First-principles data

[HSE06] AuCu2Pd (space group No. 160) (remark: without LO-TO splitting): ω_max(Γ) = 230 cm-1
[PBEsol] Rb2HfBr4I2 (space group C2/m), +2.4% uniaxial strain along [010]: elastic strain energy = 0.898 meV per atom, applied uniaxial stress (σ > 0 for tension) = 0.310 GPa
[TPSS] Pb2S3Se (space group No. 42) (remark: doubtful: the cell and its end members may not have kept one structure): enthalpy of mixing ΔH_mix from the I4/mcm end members PbSe2 and PbS2 = 11.43 meV per atom
[PBEsol] HfNb2 (space group No. 187): theoretical band gap = 0.00 eV
[vdW-DF2] SeSr2Te (space group No. 123): mean atomic volume = 36.6 Å³ per atom
[optB88-vdW] AuIrTi4 (space group No. 123): theoretical band gap = 0.00 eV
[r2SCAN] L12 NbRh3, biaxial ε_∥ = +1.5%, (110) plane: ρ = 11.30 g/cm^3, mean NN distance = 2.711 Å, shortest bond length from Rh to its first coordination sphere = 2.711 Å, distance from Rh to its farthest first-shell neighbor = 2.775 Å, out-of-plane strain ε_⊥ for the (110) orientation = -0.856 %
[HSE06] IrMoTa2 (space group No. 225): lowest zone-centre optic mode frequency (negative when imaginary) = 139.3 cm-1
[r2SCAN+rVV10] GaSc3Se3Te3 (space group No. 6): mean atomic volume = 27.8 Å³ per atom
[PET-MAD-S 1.6 (machine-learned potential)] Sr3NF3 (space group P21/m): Voigt–Reuss–Hill shear modulus = 33.44 GPa, E_Hill = 84.07 GPa, VRH Poisson's ratio = 0.257, polycrystalline P-wave velocity = 4.909 km s⁻¹, polycrystalline shear wave velocity = 2.807 km s⁻¹, Debye temperature from elastic wave velocities = 350.1 K
[HSE06] Be3S2Se2Zn (space group No. 160), -4.5% (0001) biaxial strain, out-of-plane dimension fixed: theoretical band gap = 1.95 eV
[PET-MAD-S 1.6 (machine-learned potential)] Sr6Mg3ZnCu2 (space group Cmmm): mean atomic volume = 32.0 Å³ per atom